Simulation summary

compound; system; theory; remark; result
hydroxylated monoclinic-HfO2(-111) carrying 2.3 terminal and 2.3 bridging OH/nm²; recoil ejection of Hf from the surface, Hf recoil perpendicular to and away from the surface, site 2.28 Å below the outermost atom, 6 Hf–O surface bonds, cell area 1.31 nm², 0 K; r2SCAN molecular dynamics; "not checked against measurements; it probably comes clear as an ion, and the cost of making it neutral is counted; may be off, as the trajectory didn't conserve energy well"; outward kinetic energy left to the HfO2(OH) once it has escaped (estimated after a recoil of 22.24 eV) 0.58 eV
amorphous InGaZnO4 (cooled at 270 K/ps); "O atom (bonded to 2 In and 2 Ga; 2.66 Å from the defect) at an O vacancy with one H 4.6 Å away (charge +1; as H on metal; the missing O was bonded to 1 In and 3 Zn; the metals nearest to the vacant site are Zn at 1.9 Å, Zn at 2.3 Å, In at 2.6 Å, Zn at 2.9 Å and Ga at 3.2 Å)"; r2SCAN meta-GGA; "such values missed their lab check; a learned potential made the glass; includes a lasting rearrangement of the glass"; "quadrupole coupling C_Q of ¹⁷O 3.87 MHz; field-gradient asymmetry η 0.47"
an extra C atom in amorphous Ru70Ta30; in one cell, at the most stable site, with nearby atoms Ru 2.07, Ru 2.09, Ru 2.14, Ru 2.19, Ta 2.31, Ta 2.35, Ta 2.43 Å away, without zero-point energy; PBEsol on rescaled r2SCAN geometries; "not checked against measurements; a learned potential made the glass"; solution energy at the most stable site (per atom, from diamond) 0.02 eV
GaF3(01-12) at its fivefold site; reaction Ga* + 3 F* + CF3COOH(g) → Ga vacancy + GaF2(CF3COO)(g) + HF(g) at a top Ga atom (originally bonded to 5 F), surface area of 2.01 nm² per cell; r2SCAN+rVV10; this method missed its lab check on which materials etch; overall reaction energy per atom removed 4.41 eV
out-diffusion of oxygen at the (111) face of palladium; 5.0 O/nm² adlayer (3/cell), weakest-bound atom, 2.15–4.3 Å deep → subsurface ≤ 2.15 Å deep, most stable site of each range, rest on the surface; rev-vdW-DF2 + harmonic transition-state theory; not checked against measurements; "log10 of the rate constant in s⁻¹ (200 °C) 2.5; log10 of the rate constant in s⁻¹ (300 °C) 4.3; log10 of the rate constant in s⁻¹ (400 °C) 5.6"
BP–WSSe bilayer in AbA Ac stacking, with BP on the S face of WSSe (Se-W-S from the bottom); stacking listed bottom to top, anions in uppercase, layers strained to a common in-plane lattice constant; optB86b-vdW; "not checked against measurements; sensitive to the choice of valence shells"; "energy relative to AbA Ba stacking 26.72 meV per unit cell; interlayer spacing between the facing atomic planes 3.674 Å"
SiH3SiH2SiH2–H bond-breaking step Si3H8* → SiH3SiH2SiH2* + H* on Si-terminated t-MoSi2(112) with 4.0 PF3 nm⁻² preadsorbed; in-plane cell area 1.24 nm²; harmonic transition-state theory on RPBE//rev-vdW-DF2; "the layer has a lower arrangement that the search missed; the surface itself rearranges; counts from the reactant's rearranged layer; the top may be too high, as its layer is in a higher form than the reactant's; the search may have missed a lower arrangement of the layer"; log10 of the reaction probability per collision from the gas (300 °C, if the layer doesn't block it) -11.6
initially bare Ge(100), with buckled dimers (p(2×2)), then modified (added O: 1.6 per nm²); recoil ejection of GeO from the surface, kick along the outward normal to the group GeO as a whole with ligands that it shared with its neighbours, which has 3 Ge-Ge, 1 Ge-O and 1 O-Ge bonds to the surface and whose Ge lies 0.82 Å below the highest atom, 1.28 nm² cell at 0 K, one trajectory after a recoil of 6.565 eV; r2SCAN molecular dynamics; -; "magnetic moment within the GeO's atomic spheres (at 14.96 fs) 0.00 μB; magnetic moment within the GeO's atomic spheres (at 30.94 fs) 0.00 μB; magnetic moment within the GeO's atomic spheres (at 51.82 fs) 0.07 μB; magnetic moment within the GeO's atomic spheres (at 75.73 fs) 0.07 μB; magnetic moment within the GeO's atomic spheres (at 101.35 fs) 0.15 μB; magnetic moment within the GeO's atomic spheres (at 135.63 fs) 0.00 μB"